Simulation summary

According to r2SCAN meta-GGA, Ca2Nd2O3N (space group R-3m) has a density of 5.87 g/cm³, an energy above competing phases of 23 meV/atom and a states at Fermi level of 0.11 per eV per atom.